Computed values

Task: estimate the DFT (r2SCAN) result for rhombohedral InAl4SbAs4 [R3m, #160].
Answer: formation energy -0.48 eV per atom